Relaxed structures from a DFT study of interstitial Ag at the Cd core of the Frank partial of interstitial type in CdTe (F-43m)

They can include metastable forms and reference structures, such as a clean host or a free molecule. Learned potentials proposed many of the starting structures, and made any amorphous part.

The defect in the dipole's cell (AgCd312Te312, charge +3), relaxed in r2SCAN:
625
Lattice="24.1519 -24.6526 0.0031 23.9229 24.6526 -0.1369 0 0 18.5481" pbc="T T T"
Te 33.358 -8.512 -0.053
Cd 36.135 -8.026 -0.072
Cd 28.046 -7.118 -0.052
Cd 38.904 -4.925 -0.089
Te 28.112 -4.259 -0.061
Cd 30.847 -3.477 -0.067
Te 38.976 -2.098 -0.075
Cd 44.448 -1.431 -0.115
Te 30.84 -0.559 -0.081
Te 22.635 -0.448 -0.055
Cd 25.345 0.465 -0.066
Te 25.308 3.314 -0.074
Te 33.535 3.409 -0.069
Cd 28.007 4.253 -0.082
Cd 35.841 5.178 -0.093
Te 19.871 7.134 -0.071
Te 28.048 7.1 -0.098
Cd 22.589 8.011 -0.086
Te 35.96 7.989 -0.085
Cd 38.508 9.338 -0.111
Te 22.684 10.861 -0.095
Te 14.645 11.638 -0.07
Cd 25.372 11.799 -0.106
Cd 17.424 12.174 -0.074
Te 17.402 15.011 -0.082
Cd 28.086 15.639 -0.123
Te 28.084 18.473 -0.13
Cd 27.929 -18.436 -0.024
Te 20.011 -15.715 -0.013
Te 27.927 -15.617 -0.025
Cd 30.619 -14.773 -0.024
Cd 22.65 -14.658 -0.023
Te 14.692 -12.495 0.028
Te 30.631 -11.952 -0.035
Te 22.642 -11.828 -0.024
Cd 33.399 -11.379 -0.04
Cd 17.27 -11.236 0
Cd 25.312 -10.853 -0.035
Te 17.369 -8.398 -0.003
Cd 12.065 -8.151 0.024
Te 25.349 -8.011 -0.041
Cd 19.948 -7.157 -0.024
Cd 6.772 -5.095 0.019
Te 19.977 -4.299 -0.027
Cd 22.646 -3.305 -0.044
Te 6.714 -2.278 0.007
Cd 4.054 -1.389 -0.002
Cd 36.793 -0.291 -0.045
Cd 17.061 0.312 -0.038
Te 17.022 3.324 0.011
Cd 19.744 4.252 -0.048
Te 11.863 8.559 0.019
Cd 14.701 8.762 -0.044
Te 12.235 -5.329 0.052
Cd 33.365 0.575 0.313
Cd 11.827 5.8 0.297
Cd 37.702 1.802 1.78
Te 8.077 1.56 2.013
Cd 13.677 -1.026 2.091
Te 37.443 -9.07 2.245
Te 40.249 -5.805 2.234
Cd 43.021 -5.184 2.205
Te 16.015 -4.669 2.24
Cd 34.904 -3.933 2.222
Te 43.111 -2.368 2.182
Cd 40.5 -1.427 2.21
Cd 8.065 -1.237 2.233
Te 34.977 -0.888 2.233
Te 40.453 1.37 2.162
Cd 5.377 2.394 2.184
Cd 45.53 2.395 2.181
Te 29.427 3.311 2.237
Te 12.864 4.108 2.233
Cd 23.892 4.231 2.248
Cd 32.065 4.382 2.219
Cd 40.041 5.789 2.197
Te 23.964 7.079 2.234
Te 32.084 7.248 2.22
Cd 26.656 8.032 2.218
Cd 34.505 8.788 2.19
Te 26.736 10.874 2.211
Te 18.654 11.069 2.241
Te 34.675 11.604 2.2
Cd 21.384 11.851 2.229
Cd 29.393 11.916 2.196
Cd 13.351 12.705 2.25
Te 21.43 14.689 2.216
Te 29.467 14.761 2.192
Cd 24.12 15.595 2.209
Cd 16.1 16.014 2.234
Cd 32.052 15.976 2.182
Te 24.124 18.428 2.197
Cd 26.777 19.416 2.194
Cd 24.147 23.222 2.193
Te 24.224 -23.262 2.295
Te 21.403 -19.45 2.306
Cd 24.035 -18.421 2.302
Te 16.027 -16.065 2.324
Te 31.927 -15.753 2.283
Te 23.968 -15.599 2.299
Cd 18.637 -14.889 2.313
Cd 26.628 -14.635 2.29
Te 34.695 -12.36 2.302
Te 18.666 -12.064 2.312
Te 26.637 -11.805 2.287
Cd 13.297 -11.713 2.348
Cd 21.282 -10.922 2.295
Cd 29.337 -10.945 2.282
Te 21.322 -8.077 2.29
Te 29.364 -8.101 2.271
Cd 15.956 -7.521 2.284
Cd 32.112 -7.405 2.263
Cd 23.989 -7.083 2.28
Te 8.235 -5.851 2.308
Te 32.136 -4.511 2.257
Te 24.04 -4.231 2.269
Cd 18.57 -3.392 2.293
Cd 26.735 -3.32 2.26
Te 2.854 -2.402 2.337
Te 18.515 -0.509 2.286
Te 26.758 -0.462 2.256
Cd 29.455 0.449 2.253
Cd 21.212 0.472 2.259
Te 21.167 3.332 2.268
Cd 15.65 4.583 2.255
Te 37.39 4.593 2.265
Te 5.049 5.206 2.276
Cd 7.698 6.09 2.281
Te 15.845 7.503 2.263
Cd 18.596 8.208 2.25
Te 13.434 -8.886 2.37
Cd 10.81 -4.588 2.363
Cd 10.541 9.462 2.371
Te 10.88 -1.751 2.454
Cd 11.781 5.46 4.446
Te 36.078 -5.106 4.55
Cd 38.894 -4.871 4.539
Te 38.98 -2.031 4.506
Cd 44.397 -1.431 4.505
Te 4.022 1.44 4.494
Te 44.295 1.378 4.496
Cd 41.664 2.308 4.515
Cd 8.965 2.36 4.546
Ag 37.106 2.722 4.497
Te 33.528 3.411 4.539
Te 41.432 5.084 4.515
Cd 35.716 5.307 4.544
Te 28.034 7.103 4.543
Te 35.94 8.065 4.52
Cd 30.677 8.169 4.535
Cd 38.553 9.323 4.511
Te 22.695 10.858 4.544
Te 30.758 11.022 4.527
Cd 25.383 11.799 4.534
Cd 33.276 12.388 4.524
Te 25.447 14.64 4.522
Te 17.385 14.985 4.544
Cd 28.107 15.648 4.517
Cd 20.136 15.675 4.533
Te 20.149 18.5 4.519
Te 28.125 18.485 4.501
Cd 22.835 19.403 4.514
Te 22.863 22.235 4.501
Cd 25.534 -22.24 4.564
Te 25.305 -19.418 4.615
Cd 20.141 -18.505 4.636
Cd 27.946 -18.445 4.602
Te 20.021 -15.704 4.635
Te 27.925 -15.625 4.602
Cd 30.611 -14.776 4.583
Cd 22.658 -14.645 4.621
Te 30.629 -11.953 4.597
Te 22.643 -11.817 4.618
Cd 33.39 -11.345 4.618
Cd 17.272 -11.213 4.62
Cd 25.314 -10.847 4.608
Te 33.36 -8.491 4.588
Te 17.352 -8.374 4.601
Te 25.351 -8.005 4.601
Cd 36.141 -8.013 4.561
Cd 19.945 -7.171 4.609
Cd 28.049 -7.111 4.592
Cd 6.816 -5.072 4.613
Te 19.985 -4.312 4.592
Te 28.114 -4.251 4.581
Cd 14.699 -3.915 4.631
Cd 30.84 -3.436 4.57
Cd 22.652 -3.308 4.585
Te 6.851 -2.243 4.581
Cd 4.171 -1.377 4.623
Te 22.634 -0.452 4.572
Te 30.918 -0.527 4.557
Cd 37.089 0.057 4.58
Cd 17.108 0.409 4.612
Cd 25.337 0.466 4.569
Cd 33.58 0.49 4.553
Te 25.309 3.315 4.567
Te 16.975 3.364 4.573
Cd 19.724 4.251 4.579
Cd 28.006 4.256 4.553
Te 8.973 5.166 4.606
Te 19.871 7.132 4.57
Cd 22.592 8.008 4.557
Te 11.844 8.309 4.622
Cd 14.651 8.721 4.568
Te 14.608 11.593 4.572
Cd 17.387 12.143 4.554
Te 14.708 -12.507 4.65
Te 9.503 -9.439 4.66
Cd 12.034 -8.085 4.686
Te 14.588 -1.06 4.681
Te 12.143 -5.258 4.757
Te 11.709 1.764 4.939
Cd 11.544 -1.094 5.084
Te 40.247 -5.813 6.838
Cd 43.018 -5.187 6.838
Te 43.108 -2.372 6.824
Cd 40.498 -1.429 6.805
Te 7.675 1.4 6.815
Cd 45.594 2.385 6.784
Te 37.401 4.611 6.798
Cd 40.041 5.807 6.831
Te 32.085 7.241 6.846
Te 34.677 11.595 6.841
Te 21.431 14.686 6.847
Te 29.459 14.76 6.845
Cd 24.123 15.594 6.838
Te 24.141 18.427 6.823
Cd 26.798 19.42 6.816
Cd 24.173 23.239 6.789
Te 24.301 -23.243 6.906
Te 29.205 -19.4 6.936
Cd 24.037 -18.427 6.936
Te 31.91 -15.711 6.915
Te 23.975 -15.604 6.936
Cd 26.638 -14.648 6.927
Te 34.699 -12.406 6.913
Te 18.656 -12.046 6.943
Te 26.635 -11.817 6.925
Cd 29.334 -10.961 6.918
Cd 21.278 -10.917 6.938
Te 37.437 -9.073 6.88
Te 21.317 -8.072 6.931
Te 29.358 -8.116 6.91
Cd 15.985 -7.584 6.948
Cd 32.102 -7.41 6.907
Cd 23.985 -7.078 6.918
Te 16.099 -4.739 6.931
Te 32.121 -4.522 6.884
Te 24.031 -4.227 6.91
Cd 34.892 -3.966 6.884
Cd 18.615 -3.377 6.911
Cd 26.728 -3.317 6.9
Te 2.883 -2.395 6.922
Te 34.919 -0.933 6.855
Te 18.556 -0.502 6.909
Te 26.756 -0.46 6.885
Cd 29.457 0.446 6.866
Cd 21.239 0.478 6.893
Te 40.459 1.368 6.86
Cd 5.071 2.443 6.9
Te 21.16 3.337 6.897
Te 29.428 3.308 6.868
Cd 23.885 4.233 6.884
Cd 32.069 4.371 6.866
Cd 7.715 6.148 6.914
Te 23.967 7.08 6.876
Te 15.821 7.489 6.902
Cd 26.659 8.032 6.868
Cd 18.59 8.205 6.886
Cd 34.508 8.779 6.857
Cd 10.544 9.395 6.913
Te 26.735 10.874 6.857
Te 18.647 11.063 6.871
Cd 21.38 11.846 6.86
Cd 29.39 11.915 6.856
Cd 13.345 12.705 6.892
Cd 16.094 16.006 6.854
Cd 32.036 15.988 6.852
Te 21.41 -19.46 6.956
Te 16.026 -16.048 6.976
Cd 18.634 -14.87 6.95
Cd 13.301 -11.734 6.964
Te 13.446 -8.91 6.979
Te 8.173 -5.84 6.971
Cd 8.085 -1.41 6.972
Cd 15.908 4.534 6.964
Cd 10.702 -4.512 7.098
Te 12.983 4.722 7.1
Cd 37.697 1.804 7.17
Te 10.762 -1.742 7.609
Te 12.018 2.139 7.646
Te 14.543 -0.905 8.82
Cd 33.385 0.544 8.847
Cd 9.225 2.525 8.813
Cd 36.801 -0.279 9.03
Te 38.972 -2.101 9.09
Cd 44.452 -1.432 9.114
Te 44.371 1.376 9.121
Te 33.546 3.398 9.147
Te 35.958 7.992 9.138
Cd 38.506 9.339 9.145
Te 20.166 18.512 9.147
Cd 22.854 19.408 9.138
Te 22.915 22.238 9.113
Te 30.63 -11.954 9.24
Cd 33.398 -11.382 9.234
Cd 25.312 -10.853 9.244
Te 33.357 -8.516 9.219
Te 25.347 -8.011 9.236
Cd 36.135 -8.031 9.203
Cd 28.044 -7.12 9.23
Te 36.08 -5.126 9.199
Cd 38.904 -4.926 9.16
Te 19.977 -4.299 9.247
Te 28.108 -4.261 9.218
Cd 14.675 -3.746 9.163
Cd 30.842 -3.477 9.209
Cd 22.646 -3.305 9.232
Te 30.838 -0.562 9.203
Te 22.635 -0.448 9.22
Cd 17.061 0.312 9.238
Cd 25.345 0.465 9.212
Cd 41.746 2.259 9.208
Te 25.308 3.314 9.201
Cd 19.743 4.252 9.228
Cd 28.007 4.252 9.186
Te 41.412 5.046 9.151
Cd 35.851 5.18 9.154
Te 9.058 5.265 9.223
Te 19.87 7.134 9.205
Te 28.048 7.099 9.184
Cd 22.588 8.011 9.193
Cd 30.704 8.146 9.187
Cd 14.7 8.76 9.232
Te 22.684 10.861 9.183
Te 30.77 11.003 9.171
Te 14.645 11.637 9.208
Cd 25.371 11.799 9.174
Cd 17.424 12.171 9.191
Cd 33.302 12.347 9.19
Te 25.427 14.639 9.166
Te 17.403 15.008 9.168
Cd 28.085 15.639 9.162
Cd 20.155 15.689 9.165
Te 28.084 18.474 9.154
Cd 25.449 -22.231 9.281
Te 25.287 -19.409 9.266
Cd 20.107 -18.516 9.272
Cd 27.929 -18.437 9.257
Te 20.015 -15.712 9.265
Te 27.927 -15.619 9.253
Cd 30.619 -14.776 9.252
Cd 22.654 -14.657 9.254
Te 14.692 -12.493 9.292
Te 22.642 -11.827 9.253
Cd 17.27 -11.236 9.271
Te 9.518 -9.474 9.3
Te 17.369 -8.398 9.269
Cd 12.064 -8.15 9.312
Cd 19.948 -7.157 9.25
Te 12.234 -5.328 9.334
Cd 6.772 -5.095 9.303
Te 6.715 -2.278 9.287
Cd 4.056 -1.389 9.282
Te 3.927 1.429 9.251
Te 17.021 3.323 9.286
Te 11.862 8.557 9.295
Cd 11.827 5.797 9.571
Cd 37.856 2.035 10.144
Cd 40.552 -1.382 11.279
Te 8.083 1.561 11.29
Te 43.136 -2.365 11.425
Cd 13.673 -1.025 11.368
Te 40.288 1.38 11.443
Te 37.39 4.476 11.411
Cd 39.945 5.792 11.426
Te 37.448 -9.063 11.522
Te 29.379 -8.095 11.546
Cd 32.128 -7.384 11.532
Te 40.261 -5.834 11.467
Cd 43.019 -5.183 11.461
Te 16.016 -4.677 11.514
Te 32.165 -4.494 11.527
Te 24.038 -4.232 11.545
Cd 34.928 -3.851 11.485
Cd 26.734 -3.32 11.538
Cd 8.065 -1.235 11.512
Te 35.08 -0.86 11.507
Te 26.765 -0.463 11.527
Cd 21.213 0.472 11.535
Cd 29.462 0.463 11.539
Cd 5.384 2.397 11.464
Cd 45.508 2.388 11.49
Te 21.168 3.332 11.544
Te 29.432 3.313 11.504
Te 12.865 4.108 11.509
Cd 23.894 4.23 11.526
Cd 32.094 4.323 11.489
Cd 15.651 4.583 11.53
Te 23.966 7.078 11.512
Te 32.119 7.2 11.488
Te 15.845 7.503 11.539
Cd 26.659 8.029 11.501
Cd 18.595 8.211 11.524
Cd 34.592 8.678 11.519
Te 26.735 10.873 11.491
Te 18.652 11.072 11.512
Te 34.709 11.515 11.494
Cd 21.38 11.856 11.503
Cd 29.392 11.91 11.489
Cd 13.35 12.709 11.528
Te 21.423 14.695 11.491
Te 29.464 14.756 11.477
Cd 24.112 15.602 11.484
Cd 16.11 15.989 11.492
Cd 32.047 15.975 11.481
Te 24.112 18.436 11.475
Cd 26.767 19.42 11.47
Cd 24.126 23.223 11.466
Te 24.205 -23.26 11.588
Te 21.385 -19.453 11.601
Cd 24.018 -18.422 11.586
Te 16.012 -16.06 11.586
Te 31.929 -15.748 11.559
Te 23.965 -15.599 11.578
Cd 18.623 -14.893 11.585
Cd 26.627 -14.634 11.566
Te 34.696 -12.354 11.579
Te 18.662 -12.067 11.584
Te 26.642 -11.803 11.563
Cd 13.301 -11.74 11.628
Cd 21.278 -10.923 11.571
Cd 29.342 -10.938 11.556
Te 13.439 -8.909 11.646
Te 21.32 -8.079 11.565
Cd 15.956 -7.53 11.56
Cd 23.987 -7.084 11.557
Te 8.232 -5.853 11.594
Cd 10.809 -4.592 11.646
Cd 18.57 -3.395 11.568
Te 2.837 -2.398 11.614
Te 18.516 -0.511 11.561
Te 5.054 5.208 11.555
Cd 7.702 6.094 11.557
Cd 10.543 9.468 11.647
Te 10.879 -1.756 11.735
Cd 11.786 5.466 13.72
Cd 25.535 -22.235 13.843
Cd 36.173 -7.966 13.834
Te 36.147 -5.025 13.818
Cd 38.994 -4.881 13.805
Cd 30.84 -3.464 13.843
Te 39.335 -2.077 13.773
Cd 44.358 -1.405 13.777
Cd 36.73 -1.315 13.802
Te 30.889 -0.561 13.831
Te 22.639 -0.452 13.846
Cd 33.542 0.432 13.791
Cd 25.345 0.462 13.843
Te 4.02 1.444 13.77
Te 44.175 1.4 13.772
Cd 8.976 2.364 13.82
Cd 41.543 2.371 13.777
Te 25.316 3.313 13.841
Te 33.52 3.329 13.808
Te 16.975 3.362 13.848
Cd 28.013 4.258 13.824
Cd 35.888 4.926 13.789
Te 41.336 5.135 13.787
Te 19.869 7.134 13.844
Te 28.053 7.103 13.816
Te 36.023 7.793 13.792
Cd 22.589 8.01 13.831
Cd 30.717 8.13 13.805
Cd 14.652 8.725 13.842
Cd 38.514 9.27 13.783
Te 22.689 10.861 13.819
Te 30.773 10.992 13.8
Te 14.61 11.597 13.847
Cd 25.376 11.803 13.808
Cd 17.391 12.145 13.829
Cd 33.303 12.341 13.798
Te 25.437 14.644 13.797
Te 17.384 14.986 13.819
Cd 20.132 15.688 13.807
Cd 28.096 15.651 13.791
Te 20.131 18.514 13.793
Te 28.116 18.488 13.776
Cd 22.816 19.419 13.789
Te 22.827 22.253 13.775
Te 25.309 -19.413 13.891
Cd 20.073 -18.516 13.911
Cd 27.949 -18.435 13.877
Te 20.004 -15.71 13.909
Te 27.933 -15.614 13.877
Cd 30.62 -14.757 13.858
Cd 22.642 -14.652 13.895
Te 14.71 -12.55 13.924
Te 30.647 -11.932 13.872
Te 22.639 -11.823 13.892
Cd 33.407 -11.307 13.892
Cd 17.262 -11.23 13.894
Cd 25.31 -10.853 13.882
Te 9.516 -9.481 13.935
Te 17.35 -8.388 13.876
Te 33.392 -8.448 13.862
Te 25.35 -8.011 13.875
Cd 19.941 -7.176 13.884
Cd 28.049 -7.122 13.866
Cd 6.804 -5.063 13.887
Te 19.984 -4.317 13.867
Te 28.112 -4.263 13.856
Cd 14.7 -3.924 13.905
Cd 22.649 -3.308 13.86
Te 6.838 -2.236 13.855
Cd 4.156 -1.373 13.898
Cd 17.109 0.407 13.887
Cd 19.724 4.251 13.853
Te 8.979 5.169 13.88
Te 11.846 8.315 13.897
Cd 12.039 -8.104 13.961
Te 12.147 -5.275 14.032
Te 14.591 -1.069 13.955
Te 11.719 1.765 14.217
Cd 11.551 -1.092 14.362
Cd 45.557 2.376 16.034
Te 40.254 -5.833 16.147
Cd 43.012 -5.185 16.128
Te 43.129 -2.367 16.125
Te 35.081 -0.879 16.082
Cd 29.464 0.464 16.126
Te 7.682 1.401 16.086
Te 40.264 1.37 16.095
Te 29.43 3.313 16.145
Cd 32.091 4.322 16.124
Cd 39.943 5.801 16.146
Te 23.969 7.079 16.146
Te 32.119 7.197 16.122
Cd 26.662 8.029 16.133
Cd 34.597 8.664 16.075
Te 26.734 10.872 16.125
Te 18.645 11.068 16.149
Te 34.711 11.501 16.096
Cd 21.377 11.852 16.134
Cd 29.391 11.908 16.111
Te 21.424 14.693 16.122
Te 29.457 14.754 16.109
Cd 24.115 15.602 16.112
Cd 16.104 15.989 16.144
Cd 32.032 15.987 16.103
Te 24.128 18.436 16.094
Cd 26.786 19.424 16.089
Cd 24.148 23.241 16.065
Te 24.27 -23.24 16.167
Te 21.39 -19.464 16.212
Te 29.211 -19.396 16.206
Cd 24.019 -18.427 16.202
Te 31.914 -15.705 16.188
Te 23.972 -15.604 16.206
Cd 18.616 -14.878 16.225
Cd 26.636 -14.645 16.199
Te 34.7 -12.396 16.185
Te 18.651 -12.052 16.219
Cd 13.306 -11.763 16.233
Te 26.643 -11.812 16.197
Cd 21.272 -10.921 16.211
Cd 29.342 -10.948 16.192
Te 37.442 -9.061 16.152
Te 21.316 -8.075 16.204
Te 29.38 -8.102 16.183
Cd 15.984 -7.594 16.221
Cd 32.124 -7.376 16.185
Cd 23.984 -7.079 16.19
Te 8.172 -5.842 16.235
Te 16.1 -4.746 16.205
Te 32.166 -4.49 16.16
Te 24.031 -4.228 16.183
Cd 34.936 -3.867 16.156
Cd 18.614 -3.38 16.185
Cd 26.729 -3.318 16.17
Te 2.862 -2.39 16.195
Cd 8.085 -1.409 16.241
Te 18.557 -0.504 16.183
Te 26.764 -0.461 16.162
Cd 21.24 0.477 16.165
Cd 5.081 2.448 16.17
Te 21.162 3.337 16.17
Cd 23.888 4.232 16.154
Cd 15.91 4.535 16.237
Te 37.376 4.502 16.182
Cd 7.721 6.154 16.186
Te 15.822 7.49 16.175
Cd 18.591 8.209 16.161
Cd 10.546 9.405 16.185
Cd 13.345 12.713 16.162
Te 16.006 -16.051 16.259
Te 13.452 -8.935 16.251
Cd 40.543 -1.392 16.27
Cd 10.703 -4.515 16.364
Te 12.986 4.726 16.375
Te 10.76 -1.748 16.881
Te 12.023 2.144 16.924
Cd 37.835 2.034 17.38
Te 14.543 -0.904 18.09
Cd 9.227 2.527 18.088
Cd 41.717 2.247 18.334
Cd 14.675 -3.745 18.433
Te 44.35 1.376 18.381
Te 41.405 5.038 18.416
Cd 30.704 8.146 18.424
Te 30.771 11.003 18.428
Cd 33.302 12.346 18.394
Te 25.427 14.639 18.432
Cd 20.154 15.69 18.445
Te 20.163 18.514 18.435
Cd 22.852 19.409 18.419
Te 22.911 22.239 18.402
Cd 25.448 -22.231 18.53
Te 25.288 -19.409 18.524
Cd 20.1 -18.52 18.534
Te 9.518 -9.476 18.545
Te 36.08 -5.119 18.458
Te 3.927 1.429 18.512
Te 9.059 5.266 18.497
